Calculated properties

Compound & Case & Theory & Remark & Result \\
\hline
electron-impact ion-pair formation from gas-phase Ni(NH$_3$) giving NH$_3$⁺ + Ni⁻ & - & B2GP-PLYP-D3(BJ)//ωB97X-D3(BJ) & not checked against measurements; a ground state's spin is unsure & minimum energy thermochemically required for the reaction at 0 K 9.72 eV \\
Li + Ar system (two neutral atoms in free space) & lowest electronic state found, relative to the separate atoms & scalar-relativistic PBE0 & not checked against measurements & V(r = 2 Å) 0.529 eV; V(r = 2.2 Å) 0.299 eV; V(r = 2.4 Å) 0.195 eV; V(r = 2.6 Å) 0.140 eV; V(r = 2.8 Å) 0.104 eV; V(r = 3 Å) 0.076 eV \\
amorphous oxide with a metal composition of In:Ga:Zn = 1:1:4 & O atom (bonded to 1 In and 2 Ga; 3.72 Å from the defect) at interstitial H (charge +1; as a hydroxyl; nearest metals Zn at 2.5 Å, In at 2.6 Å, Ga at 2.7 Å, In at 2.8 Å and Zn at 2.9 Å) & LAK on r2SCAN geometries & such values missed their lab check; a learned potential made the glass & ¹⁷O quadrupolar coupling constant C_Q 4.17 MHz \\
reaction La(OH)$_3$(g) + e⁻ → La(OH)$_2$⁻(g) + OH(g) & - & r2SCAN-D4//ωB97X-D3(BJ) & not checked against measurements & minimum energy thermochemically required for the reaction at 0 K 4.63 eV \\
low-density amorphous InGaZnO$_4$ (4.75 g/cm³) & O atom (neighbours Ga at 1.86 Å (which has 4 O), Ga at 1.92 Å (4 O), In at 2.10 Å (5 O); 2.63 Å from the defect) at an O vacancy holding one H (charge +1; as H on metal; the missing O was bonded to 1 In, 2 Ga and 1 Zn; nearest metals Ga at 1.9 Å, Ga at 2.2 Å, In at 2.3 Å, Zn at 2.5 Å and Ga at 3.0 Å) & HSE06 ΔSCF on r2SCAN geometries & not checked against measurements; a learned potential made the glass; without the cell's charged background, about 0.2 eV higher per unit of positive charge & O 1s binding energy relative to the average for oxygen in the defect-free film 0.59 eV \\
single Au atom on freestanding pristine monolayer HfSe$_2$ in the 1T phase & at the transition state for passing through & r2SCAN+rVV10 & - & distance from the sheet's mid-plane 0.11 Å; Bader charge of Au -0.33 e; shortest Au–Se interatomic distance 2.44 Å; shortest Au–Hf interatomic distance 2.63 Å; distortion energy of the sheet 2.89 eV \\
calcium-doped HfO$_2$ in the polar Pca2_1 phase, Ca on 3.12% of cation sites with compensating V_O on 1.56% of O sites & (001) film at -2% biaxial strain, one quasi-random Hf31CaO63 cell, uniform polarization reversal through the tetragonal structure & r²SCAN & the same calculation in r2SCAN+rVV10 missed its lab check; real films switch at far lower fields & forward-switching intrinsic E$_c$, from the steepest gradient of the energy–polarization path 15.2 MV/cm; theoretical intrinsic coercivity from the steepest slope of the polarization-reversal path, backward 12.8 MV/cm \\
porous organosilicate glass (SiCOH) with two methyl groups to three Si (modelled as Si27C18O45H54) & reaction Si-O + HF → Si-F + H-O of one molecule with one Si-O bond, at one 1.62 Å bond picked for a low transition state, with the attacked Si bonded to 3 O and 1 C, and the leaving O to 2 Si at an angle of 136° to the bond, in the product & r2SCAN+rVV10 & the glass is a bond-switching model & leaving-group distance d(Si–O_lg) at the attacked Si 3.39 Å; Si···F separation of the attacked centre and the guest molecule's F 1.60 Å; r(F_mol···H_transferred) 2.59 Å; distance d(O–H) between the leaving and transferred atoms 0.97 Å \\